DFT results

[r2SCAN] ordered Sn0.625Ge0.375 [No. 8], +1% uniaxial strain along [010]: volume = 30.6 Å³/atom
[r2SCAN] NbTiSr2O6 [No. 123], +3% biaxial strain in the (001) plane: lattice constant a = 5.784 Å, lattice constant c = 3.926 Å, density = 5.209 g/cm³, mean distance to the nearest neighbour = 2.169 Å, shortest distance from O to its first shell of neighbours = 1.963 Å, longest distance from O to its first shell of neighbours = 2.049 Å